| formula | functional | remark | result |
|---|---|---|---|
| O2 on K(110) with no preadsorbed species | PET-MAD (a learned potential) | - | O2 dissociation energy barrier ΔE‡ 0.00 eV; O2 dissociative chemisorption energy -7.57 eV |
| Ge hopping along Si⁰-C(for Si²⁺)-O at a Si(001)/SiO2 interface, model B (entry 12: Si-Si 2.34 Å, Si-O-Si 138°) at +4.0% strain | r2SCAN (CP2K, on a learned potential's structure) | - | formation energy E_f relative to the atom in bulk crystalline Si 2.54 eV; net energy change on hopping -2.87 eV |
| C-doped Ru (10-14) GB (interstitial positions 1 and 2 plus the small-volume substitutional position) | PET-MAD (a learned potential) | - | grain boundary segregation energy per defect -0.716 eV; γ_GB 0.307 J m⁻²; excess volume per unit area 0.620 Å |
| Sn_Si defect at film site 11 of Si/a-Ti0.50Si0.50 interface sample 7 (coordination environment: 7 Ti, 2 Si) | r2SCAN (VASP, relaxed) | - | bulk-to-site segregation energy 0.708 eV; shift in the Schottky barrier for electrons -0.017 eV; ΔV (doped − undoped) 6.18 Å³ |
| silicon migration across the 117° Si⁴⁺–O–Si⁴⁺ bridge (no. 1) in model G of SiO2 glass | PET-MAD (a learned potential) | - | formation energy E_f relative to the atom in bulk crystalline Si 3.63 eV; migration energy 1.32 eV |
| Ga for Si in the film (site 1, with 1 Ge and 3 Si as neighbours) at a contact of amorphous Ti0.50(Si,Ge)0.50 on Si0.5Ge0.5, sample 7 | r2SCAN (VASP, relaxed) | - | bulk-to-site segregation energy -0.138 eV; shift in the Schottky barrier for electrons 0.367 eV; ΔV (doped − undoped) -0.601 Å³ |
| atomic oxygen on the Co monolayer supported on Cu/Ni(111) | the mean of r2SCAN and BEEF-vdW | may be unconverged | change in work function at a coverage of 1/4 monolayer 0.25 eV |
| P in a void of the film (site 2, with 2 Ti, 3 Ge and 2 Si as neighbours) at a contact of amorphous Ti0.50(Si,Ge)0.50 on Si0.5Ge0.5, sample 21 | r2SCAN meta-GGA | - | ΔV (doped − undoped) 17.1 Å³; residual energy after dopant removal 0.00012 eV; magnitude of the residual volume change after removing the dopant 0.11 Å³ |